near-interfacial V_O in an amorphous Al2O3/InGa3Zn2O8 bilayer, both layers amorphous, 4.0 Å into the amorphous InGa3Zn2O8 from interface 1, at a site bonded to 2 Ga + 1 In
functional: r2SCAN
remark: one site in one model; a metastable level in HSE06; the glass itself may hold the carrier; the same calculation in HSE06 missed its lab check
+1/0 trap level above the valence band edge of amorphous InGa3Zn2O8: 1.24 eV

interstitial H near the interface of amorphous HfO2 on amorphous InGa3Zn2O8, 1.2 Å into the amorphous InGa3Zn2O8 from interface 2, bonded to 1 O at charge +1, bonded to 2 Zn at charge -1
functional: r2SCAN
remark: one site in one model; one charge is only metastable; the glass itself may hold the carrier; not converged with the cell's size; the same calculation in HSE06 missed its lab check
+1/-1 trap level above the valence band edge of amorphous InGa3Zn2O8: 2.53 eV